r²SCAN+U predicts that tetragonal scheelite bismuth vanadate (space group I41/a) has a bulk modulus of 139 GPa. Measurements on BiVO4 (C2/c) find a bulk modulus of 150 GPa. r²SCAN+rVV10 predicts that ScSbS3 (space group P21/m) has a net magnetic moment of 0.00 μB per atom.